{"compound": "Li₄CuAlSi₂", "space_group": "P4̄m2", "method": "r²SCAN", "ρ_calc [g/cm^3]": 2.72, "cohesive energy per atom [eV/atom]": 3.17, "D(E_F) [per eV per atom]": 0.008}
{"compound": "ScTiGaAl₅", "space_group": "P4/mmm", "method": "r²SCAN", "ρ_calc [g/cm^3]": 3.82, "energy relative to the most stable decomposition products [meV atom⁻¹]": 13, "cohesive energy per atom [eV/atom]": 4.14, "D(E_F) [per eV per atom]": 0.35}
{"compound": "Nb₃V₅O₂₀", "space_group": "P4", "method": "r²SCAN+U", "ρ_calc [g/cm^3]": 3.92, "energy relative to the most stable decomposition products [meV atom⁻¹]": 16}
{"compound": "Na₉RhSi₆O₁₈", "space_group": "Pc", "method": "r²SCAN+rVV10", "ρ_calc [g/cm^3]": 3.30, "energy relative to the most stable decomposition products [meV atom⁻¹]": 79, "cohesive energy per atom [eV/atom]": 5.29}
{"compound": "CaMn4O5", "space_group": "I4/m", "method": "r²SCAN+U", "ρ_calc [g/cm^3]": 4.91, "energy relative to the most stable decomposition products [meV atom⁻¹]": 11}
{"compound": "ZrTiTe3", "space_group": "R-3", "method": "r²SCAN", "ρ_calc [g/cm^3]": 6.13, "cohesive energy per atom [eV/atom]": 4.38, "D(E_F) [per eV per atom]": 0.318}
{"compound": "Li₅V₃O₈", "space_group": "C2/m", "method": "r²SCAN+U", "ρ_calc [g/cm^3]": 3.84, "energy relative to the most stable decomposition products [meV atom⁻¹]": 34}
{"compound": "FeRuP8", "space_group": "C2", "method": "r²SCAN", "ρ_calc [g/cm^3]": 4.53, "energy relative to the most stable decomposition products [meV atom⁻¹]": 43, "cohesive energy per atom [eV/atom]": 4.20}
{"compound": "ordered Mg₀.₄Hg₀.₂Zn₀.₄Se", "space_group": "I4̄m2", "method": "r²SCAN+rVV10", "ρ_calc [g/cm^3]": 5.13, "energy relative to the most stable decomposition products [meV atom⁻¹]": 27, "cohesive energy per atom [eV/atom]": 3.06}
{"compound": "half-Heusler MgNiBi", "method": "r²SCAN+rVV10", "ρ_calc [g/cm^3]": 8.24, "energy relative to the most stable decomposition products [meV atom⁻¹]": -25, "cohesive energy per atom [eV/atom]": 3.30, "D(E_F) [per eV per atom]": 0.47}
{"compound": "ErWB₄", "space_group": "Pbam", "method": "r²SCAN", "ρ_calc [g/cm^3]": 10.47, "energy relative to the most stable decomposition products [meV atom⁻¹]": -46, "D(E_F) [per eV per atom]": 0.04}
{"compound": "La6Co2Ga", "space_group": "Immm", "method": "r²SCAN", "ρ_calc [g/cm^3]": 6.68, "energy relative to the most stable decomposition products [meV atom⁻¹]": 38, "cohesive energy per atom [eV/atom]": 4.15, "D(E_F) [per eV per atom]": 0.58}
{"compound": "LiMo4N5", "space_group": "R3m", "method": "r²SCAN", "ρ_calc [g/cm^3]": 7.78, "cohesive energy per atom [eV/atom]": 5.41, "D(E_F) [per eV per atom]": 0.46}
{"compound": "KBa2SrTi2Ta2O12", "space_group": "P-4m2", "method": "r²SCAN", "ρ_calc [g/cm^3]": 6.80, "energy relative to the most stable decomposition products [meV atom⁻¹]": 3, "cohesive energy per atom [eV/atom]": 6.57, "D(E_F) [per eV per atom]": 0.21}
{"compound": "Fe₃Si", "space_group": "Pm3̄n", "method": "revTPSS", "ρ_calc [g/cm^3]": 7.35, "D(E_F) [per eV per atom]": 0.77, "experiment": "Fe3Si (Fm-3m): density 7.181 g/cm³ (X-ray)"}
{"compound": "ZnSnN₂", "space_group": "Pmc2₁", "method": "r²SCAN+rVV10", "ρ_calc [g/cm^3]": 6.61, "energy relative to the most stable decomposition products [meV atom⁻¹]": -107, "cohesive energy per atom [eV/atom]": 3.84}
{"compound": "Pt₉AuAs₂Se₆", "space_group": "P1", "method": "GGA-PBEsol", "ρ_calc [g/cm^3]": 12.88, "energy relative to the most stable decomposition products [meV atom⁻¹]": 43, "D(E_F) [per eV per atom]": 0.38}
{"compound": "CsHgSbTe₃", "space_group": "Pmn2₁", "method": "r²SCAN", "ρ_calc [g/cm^3]": 5.38, "energy relative to the most stable decomposition products [meV atom⁻¹]": 40, "cohesive energy per atom [eV/atom]": 2.24}
{"compound": "Na₄Fe₃NiAs₄", "space_group": "P4̄2m", "method": "r²SCAN", "ρ_calc [g/cm^3]": 4.63, "energy relative to the most stable decomposition products [meV atom⁻¹]": 3, "cohesive energy per atom [eV/atom]": 3.28}
{"compound": "cubic HfW₂O₈", "method": "r²SCAN+U", "ρ_calc [g/cm^3]": 5.80, "energy relative to the most stable decomposition products [meV atom⁻¹]": 48}
{"compound": "NdSbTe4", "space_group": "P4/nmm", "method": "optB86b-vdW", "ρ_calc [g/cm^3]": 7.03, "energy relative to the most stable decomposition products [meV atom⁻¹]": 31, "D(E_F) [per eV per atom]": 0.29}
{"compound": "RhVO₄", "space_group": "Cmcm", "method": "r²SCAN+U", "ρ_calc [g/cm^3]": 5.02, "energy relative to the most stable decomposition products [meV atom⁻¹]": -25}
{"compound": "LuCuO2", "space_group": "Pnma", "method": "r²SCAN", "ρ_calc [g/cm^3]": 8.59, "energy relative to the most stable decomposition products [meV atom⁻¹]": 60, "cohesive energy per atom [eV/atom]": 6.02}
{"compound": "SrC₃Cl", "space_group": "P2₁/m", "method": "r²SCAN", "ρ_calc [g/cm^3]": 3.64, "energy relative to the most stable decomposition products [meV atom⁻¹]": 16, "cohesive energy per atom [eV/atom]": 6.09, "D(E_F) [per eV per atom]": 0.11}